DFT results

AlHfN2F [P-6m2], (11-20)-oriented surface, d_slab = 10.0 Å | DFT-PBE | electron affinity 3.83 eV
TiSiO4 [Pmn21], (100)-oriented surface, d_slab = 8.5 Å | optB86b-vdW | electron affinity 4.31 eV
alpha-GeTe [R3m], (11-20) surface, 12.5 Å film | DFT-PBEsol | electron affinity 4.14 eV [measured: GeTe (R3m): electron affinity 4.2 eV (2e+20 carriers per cm³, from Al-Al2O3-GeTe junction, tunnelling)]
2H-GaP, (10-10)-oriented surface, d_slab = 6.6 Å | r2SCAN+D3(BJ) | electron affinity 3.80 eV [measured: GaP (cubic, F-43m): electron affinity 4 eV]
Pb3Cd2Se5 [C2/m], (010)-oriented surface, d_slab = 12.0 Å | DFT (LDA) | electron affinity 3.97 eV
Ge2SiC [P3m1], (11-20)-oriented surface, d_slab = 8.8 Å | DFT-PBEsol | electron affinity 4.46 eV
InGaSSe [R3m], two-dimensional structure, 1-layer | PBE+D3 (remark: doubtful) | electron affinity 4.55 eV
GaAlAs2 [Pmn21], (100)-oriented surface, d_slab = 4.0 Å | DFT-r2SCAN | electron affinity 3.62 eV
rutile GeO2, (100)-oriented surface, d_slab = 6.6 Å | DFT-PBEsol | electron affinity 6.11 eV
Ba2Si [Fm-3m], (111)-oriented surface, d_slab = 13.9 Å | DFT-HSE06 | electron affinity 1.63 eV
WMoTe4, two-dimensional structure | LAK | electron affinity 3.42 eV
InGaSe2 [R3m], sheet, 1 layer | r2SCAN+D3(BJ) (remark: doubtful) | electron affinity 4.33 eV
HfS3, two-dimensional structure | DFT-PBEsol | electron affinity 4.91 eV
GeSiO4 [Cmmm], (100)-oriented surface, d_slab = 9.2 Å | DFT-PBE | electron affinity 5.40 eV
WMoSe4 [Pmmn], two-dimensional structure, 3 layers thick | PBE+D3(BJ) | electron affinity 3.92 eV
Na3LiS4 [P-6m2], (11-20)-oriented surface, d_slab = 6.5 Å | DFT-PBEsol | electron affinity 3.00 eV